DFT results

Compound	Space group	System	Functional	Remark	Eb to the dislocation (q = -1, Eb > 0 attractive) [eV]
cubic Si	Fd3̄m	B on Si's site at the 90° Shockley partial, Burgers vector 1/6⟨112⟩, line along ⟨110⟩, glide plane (111), core structure: glide set, with the double-period reconstruction, one defect per 15.4 Å of line	HSE06 on r2SCAN geometries	the same calculation in r2SCAN missed its lab check	0.40